Interstitial Ta in 4H-SiC (P63mc) (4H polytype, charge +3, no free-carrier scattering, 1e20 defects/cm³, averaged over directions) was studied in PBEsol (partly with r2SCAN force constants) + T-matrix and Boltzmann transport (remark: the same calculation in r2SCAN missed its lab check on dopants that give free carriers; the defect's scattering is probably a little low; from a small supercell, whose images affect the defect strongly), where its κ_ph at 300 K for a 20 nm phonon-boundary scattering length equals 19.6 W m⁻¹ K⁻¹, its κ_ph at 300 K for a 100 nm phonon-boundary scattering length equals 33.7 W m⁻¹ K⁻¹ and its κ_ph at 300 K for a 1000 nm phonon-boundary scattering length equals 47.5 W m⁻¹ K⁻¹.